| formula | space group | system | method | theoretical energy band gap [eV] | observed |
|---|---|---|---|---|---|
| Ga5N2PAs2 | Imm2, #44 | - | AM05 | 0.00 | - |
| C2H6Zn | P21/c, #14 | under 2 GPa | r²SCAN+D3(BJ) | 4.51 | - |
| CdO | Fm-3m, #225 | (110)-plane biaxial strain: -1% | HSE06 | 0.88 | unstrained CdO (Fm-3m): optical gap = 2.2 eV |
| LaAu2GaO4 | C2/m, #12 | - | GW (G0W0@r²SCAN) | 2.17 | - |
| ordered AlAs0.25Sb0.75 | Fmm2, #42 | - | r2SCAN | 1.39 | - |
| Sc5Zn4Al | P4/mmm, #123 | - | OFR2 | 0.00 | - |
| Cs4KCuO2Te | P4/mmm, #123 | at the lattice parameters of Cs4KCuO2Se | DD-r²SCANH | 3.03 | - |
| C6H6N2O2Te | P-1, #2 | (001)-plane biaxial strain: +1% | HSE06+D3(BJ) | 2.99 | - |
| Co6PtNi | C2/m, #12 | uniaxial [100] strain of +2.4% | HISS | 0.00 | - |
| Nb2SnTe6 | C2/m | - | r²SCAN+rVV10 | 0.00 | - |
| Ti2MoSe2Te4 | P3m1 | - | r²SCAN-L | 0.00 | - |
| CaYLi2Ga2 | P-3m1 | - | HSE12s | 0.00 | - |
| SrCaNi8Sn4 | I422 | - | TPSS | 0.00 | - |
| Ga2NSb | P3m1, #156 | +1.5% shear deformation between [1-100] and [0001] | HSEsol | 0.00 | - |
| La2MnZnAs2S2 | P-4m2 | +1% biaxial strain in the (100) plane | HSE06 | 0.88 | - |
| HfFe5 | F-43m, #216 | (001)-plane biaxial strain: +1% | HSE06 | 0.00 | - |